DFT results

O2/β-Mo2N(001) (clean surface), undissociated, 0.69 molecules/nm² by r2SCAN+rVV10 (remark: this method missed its lab check; the surface is metastable, as it has a lower form; at best metastable, as a reacted form is lower in r2SCAN+rVV10) => Ead (negative values indicate attraction to the surface) -2.95 eV
loss of one H atom from adsorbed CH2C(O)CHC(CH2)O to the Rh(111) surface, leaving CH2C(O)CHC(CH)O* and H*, at an iodine precoverage of 3.0 atoms per nm², cell cross-section 1.01 nm^2 by RPBE//rev-vdW-DF2 (remark: not checked against measurements) => energy of reaction with all species adsorbed separately 0.17 eV